First-principles data

crystal	case	method	remark	log10 k_fwd (s⁻¹) at 200 °C	log10 k_fwd (s⁻¹) at 300 °C	log10 k_fwd (s⁻¹) at 400 °C
Ir(cyclo[C(CHCH3)CHCHCHCH])(cod)* dissociation on Ir(211) (yielding Ir(cod)* + cyclo[C(CHCH3)CHCHCHCH]*)	cod: 1,5-cyclooctadiene	harmonic transition-state theory on RPBE//rev-vdW-DF2	an adsorbate's ring lies on the surface, and has nearly left its metal	6.1	7.3	8.1
ligand-dissociation step Rh(cyclo[CCHCHCHCH])(CH2CHCHCH2)* ⟶ Rh(CH2CHCHCH2)* + cyclo[CCHCHCHCH]* at the Rh(100) surface	-	harmonic transition-state theory on RPBE//rev-vdW-DF2	an adsorbate's ring lies on the surface, and has nearly left its metal	4.2	5.7	6.7